compound, symmetry, system, functional, remark, result, experimental value
rhombohedral Al₂CuTi₂, "R3m, rhombohedral", under uniaxial strain of -2% in the [0001] direction, EAM (force field), -, strain energy E_s 2.195 meV atom⁻¹; tension-positive uniaxial stress -2.177 GPa, -
rhombohedral Pd₃Mo, "R3̄m, rhombohedral", -, MACE-MPA-0 (machine-learned potential), -, atomic volume 15.4 Å³/atom, -
tetragonal Au₉MnHf₂, "P4/mmm, tetragonal", -, DFT-PBEsol, without LO-TO splitting, highest Γ-point phonon frequency 154 1/cm, -
hexagonal PbFe₃Te₂, "P6₃/mmc, hexagonal", lattice parameters set to Fe₃GeTe₂ values, r²SCAN+rVV10, -, "near-Fermi-level density of states (DOS, window half-width ≈ 0.4 eV) 0.540 states/eV per atom; near-E_F spin polarization -13.19 %; second-order elastic constant C11 213.4 GPa; second-order elastic constant C12 158.8 GPa; second-order elastic constant C13 27.86 GPa; second-order elastic constant C33 63.26 GPa", -
orthorhombic Ni₄Pt₂FeMn, "Pmm2, orthorhombic", (001) in-plane biaxial strain of -1.6%, BEEF-vdW, -, "near-Fermi-level density of states (DOS, window half-width ≈ 0.2 eV) 0.762 states/eV per atom; near-E_F spin polarization -30.22 %; largest single-site spin moment (m_max) 3.425 μ_B", -
tetragonal Al₂RhNiRu₂, "P4mm, tetragonal", pressurized to 5 GPa, DFT (LDA), -, calculated band gap 0.00 eV, -
orthorhombic LuYO₃, "Pnma, orthorhombic", (100) in-plane biaxial strain of -1.5%, DFT-r2SCAN, -, first-shell Lu bond distance (max.) 2.235 Å; strain component in the direction normal to (100) 1.014 %, -
monoclinic Ni₃Pt₂Co₂, "C2/m, monoclinic", under uniaxial strain of +2.4% in the [010] direction, EAM (force field), -, atomic volume 11.8 Å³/atom, -
D03 triiron aluminide, -, "+2% (111) biaxial strain, out-of-plane dimension fixed", DFT-HSE06, -, net magnetization 2.00 μB per atom, unstrained Fe3Al (Fm-3m): saturation moment per atom 1.3 μB
K2HgF6, Fm-3m, -, DFT-PBEsol, -, atomic volume 16.3 Å³/atom, -
trigonal W₂TiS₂Se₄, "P3m1, trigonal", -, DFT (LDA), -, reflectivity at 589 nm 38.42 %; refractive index at 589 nm 4.119; extinction coefficient at 589 nm 0.743; refractive index at 193 nm 1.579; extinction coefficient at 193 nm 2.072, -
HT-TiPtGe, Pnma, -, rVV10, doubtful: it includes the strain energy of another functional's geometry, formation energy per atom -0.67 eV per atom, -
orthorhombic MnCa₂O₃, "Immm, orthorhombic", -, DFT (LDA), -, net magnetization 0.00 μB per atom, -
trigonal PbMg₄, "P3̄m1, trigonal", -, DFT-r2SCAN, without LO-TO splitting, highest Γ-point phonon frequency 259 1/cm, -
tetragonal Zn₄BeSe₅, "I4̄, tetragonal", -, PBEsol+D3(BJ), -, effective mass of electrons 0.13 m_0, -
rhombohedral Nb₂Ti₂C₃, "R3̄m, rhombohedral", -, DFT-r2SCAN, -, "near-Fermi-level density of states (DOS, window half-width ≈ 0.2 eV) 0.546 states/eV per atom", -
tetragonal magnesium boron nitride, "P4/mmm, tetragonal", -, DFT (LDA), -, formation energy per atom -1.06 eV per atom, -
KBrCl6, C2/m, +3% shear strain between [100] and [010], DFT-r2SCAN, -, strain energy E_s 0.202 meV atom⁻¹; shear stress 0.063 GPa, -
cubic PbTi₃O, "Pm3̄m, cubic", -, DFT-r2SCAN, -, "near-Fermi-level density of states (DOS, window half-width ≈ 0.2 eV) 0.660 states/eV per atom; near-E_F spin polarization -1.58 %; largest single-site spin moment (m_max) 1.044 μ_B", -
tetragonal CuLi₃Ir₈Ge₄, "I4/mmm, tetragonal", -, mBEEF, -, "near-Fermi-level density of states (DOS, window half-width ≈ 0.4 eV) 0.307 states/eV per atom", -
orthorhombic Mg₃BeSe₂Te₂, "Pmm2, orthorhombic", -, r²SCAN0, -, calculated band gap 3.84 eV, -
monoclinic Al₂Ga₃As₄Sb, "Cm, monoclinic", -, PET-OMat-S (machine-learned potential), -, compression modulus 58 GPa, -
rhombohedral AgCoLa₂, "R3̄m, rhombohedral", -, DFT-PBEsol, -, "near-Fermi-level density of states (DOS, window half-width ≈ 0.2 eV) 0.499 states/eV per atom; structural energy difference relative to the P21/m form 99.36 meV atom⁻¹", -
Mg3STe2, Imm2, -, r²SCAN0, -, calculated band gap 3.85 eV, -
tetragonal ScGaCu₂S₄, "I4̄, tetragonal", -, DFT-r2SCAN, -, atomic volume 19.7 Å³/atom, -
orthorhombic HgZn₂Co₃Zr₃, "Amm2, orthorhombic", "Pm-type order, 50% pairs of dissimilar atoms", PBEsol+DMFT, -, maximum dynamically screened moment of a d shell in the paramagnetic state 0.505 μ_B; max. d-shell μ_inst 1.448 μ_B; m*/m_band 1.372, -
tetragonal V₇Ta, "I4/mmm, tetragonal", +1.5% shear deformation between [001] and [100], HSE12s+SOC, -, "near-Fermi-level density of states (DOS, window half-width ≈ 0.2 eV) 1.367 states/eV per atom", -
hexagonal Al₃Ti₆C₂N, "P6₃22, hexagonal", -, DFT-PBEsol, -, calculated band gap 0.00 eV, -
rhombohedral Zr₅C₄O, "R3̄m, rhombohedral", -, SevenNet-l3i5 (machine-learned potential), -, formation energy per atom -1.24 eV per atom, -
triclinic Cd₄Mg₄Te₃SSe₄, "P1, triclinic", -, PET-OMat-S (machine-learned potential), without LO-TO splitting, highest Γ-point phonon frequency 290 1/cm, -
trigonal Zr₃Se₂Te₄, "P3̄m1, trigonal", "-2.25% (0001) biaxial strain, out-of-plane dimension fixed", HSE06+D3(BJ), -, calculated band gap 0.00 eV, -
Sc3Ti5P8, R-3m, -, PET-OMat-S (machine-learned potential), -, formation energy per atom -1.25 eV per atom, -